Calculated properties

At the GGA-PBE level, the gallium aluminum nitride GaAlN2 (P3m1, #156) (+2% (0001) biaxial strain) shows a computed band gap of 2.45 eV.
At the r²SCAN level, Be2Zn3S4Se (R3m) shows an ε(0) of 8.4.
At the RPBE level, Ag1 Cr1 Se1 Te1 (R3m, #160) shows an atomic volume of 30.2 Å3/atom.
According to r²SCAN, Sc2MoN2O2 (P-6m2) (at 2.5 GPa) has a magnetic moment per atom of 0.12 μ_B/atom.
At the r²SCAN level, alpha-lithium metaborate (remark: doubtful) shows a hole conductivity effective mass (directional harmonic mean) of 2.191 m_e.
According to PET-MAD-S 1.6 (machine-learned potential), the hafnium zirconium nitride HfZrN2 (P-6m2, #187) (+1.2% axial strain in the [0001] direction) has a strain energy per atom of 2.667 meV per atom and a uniaxial stress σ (positive in tension) of 5.834 GPa.
Measurements on unstrained SnO (P4/nmm) find a smallest direct gap of 2.27 eV. At the PBEsol+D3(BJ) level, SnO (tin monoxide) (Pmn2_1, #31) (-1% axial strain in the [001] direction) shows a computed Eg^dir of 1.826 eV.
At the GGA-PBEsol level, Br1 Cl2 K3 (I4/mmm, #139) (+1% axial strain in the [110] direction) shows a computed band gap of 4.65 eV.
At the SevenNet-l3i5 (machine-learned potential) level, TaNbP2 (Imm2) shows an atomic volume of 16.0 Å3/atom.
At the rev-vdW-DF2 level, rock-salt ZrN (Fm-3m) (-2.4% uniaxial strain along [110], other dimensions held) shows an average DOS within approximately ±0.2 eV of the Fermi level of 0.320 states/eV per atom, a Fermi velocity averaged over the Fermi surface of 10.36 10⁵ m/s, a strain energy per atom of 9.927 meV per atom and a uniaxial stress σ (positive in tension) of -11.42 GPa.
At the WC level, a sheet of Ga2SeS shows a formation enthalpy of -0.55 eV atom⁻¹.
According to GGA-PBEsol, Cd2 S1 Te1 (P3m1, #156) has a crystal density of 5.447 g/cc, a mean nearest-neighbor separation of 2.600 Å, a unit-cell edge length a of 4.352 Å, a lattice parameter c of 7.148 Å and an avg. NN distance at the Cd site (4 neighbors) of 2.676 Å.